DFT results

r2SCAN + T-matrix and Boltzmann transport run on gallium(III) nitride, La_Ga defect, orientation-averaged, net charge +1 e, 1 unpaired e⁻, free-carrier scattering not included (remark: this method missed its lab check on dopants that give free carriers; the defect's scattering is probably a little low; leaves out scattering by the defect's spin or reorientation; rough, as its electronic state depends on the k-points; sensitive to a small gap between the defect's levels) finished: lattice thermal conductivity at room temperature for a defect concentration of 1 × 10¹⁷ cm⁻³ = 238 W/m·K, lattice thermal conductivity (LTC) with 1 × 10^18 defects/cm^3 at room temperature = 222 W/m·K, phonon thermal conductivity at room temperature and a defect density of 1 × 10¹⁹ cm⁻³ = 164 W/m·K, 300 K lattice thermal conductivity at a defect density of 1E20 cm-3 = 67.9 W/m·K
r2SCAN + T-matrix and Boltzmann transport run on zinc(II) oxide, Sr_Zn defect, neutral defect, directionally averaged (remark: this method missed its lab check) finished: lattice thermal conductivity at room temperature for a defect concentration of 1 × 10¹⁷ cm⁻³ = 48.0 W/m·K, lattice thermal conductivity (LTC) with 1 × 10^18 defects/cm^3 at room temperature = 47.4 W/m·K, phonon thermal conductivity at room temperature and a defect density of 1 × 10¹⁹ cm⁻³ = 43.0 W/m·K, 300 K lattice thermal conductivity at a defect density of 1E20 cm-3 = 29.7 W/m·K, kL (300 K, defect conc. 1e21 cm⁻³) = 13.0 W/m·K
r2SCAN + T-matrix and Boltzmann transport run on 3C-SiC in F-43m, Er on Si's site, neutral, 1 unpaired electron (remark: this method missed its lab check; leaves out scattering by the defect's spin or reorientation; may not be converged in the phonon mesh; rough, as it's largely extrapolated to long waves) finished: kL (300 K, defect conc. 1e21 cm⁻³) = 42.1 W/m·K
PBEsol (partly with r2SCAN force constants) + T-matrix and Boltzmann transport run on zinc-blende GaAs in F-43m, interstitial Zn, charge +1, 1 unpaired electron, no free-carrier scattering (remark: the same calculation in r2SCAN missed its lab check on dopants that give free carriers; the defect's scattering is probably a little low; leaves out scattering by the defect's spin or reorientation; from a small supercell, whose images affect the defect strongly) finished: lattice thermal conductivity at room temperature for a defect concentration of 1 × 10¹⁷ cm⁻³ = 35.9 W/m·K, lattice thermal conductivity (LTC) with 1 × 10^18 defects/cm^3 at room temperature = 35.5 W/m·K, phonon thermal conductivity at room temperature and a defect density of 1 × 10¹⁹ cm⁻³ = 32.4 W/m·K, 300 K lattice thermal conductivity at a defect density of 1E20 cm-3 = 21.8 W/m·K, kL (300 K, defect conc. 1e21 cm⁻³) = 9.71 W/m·K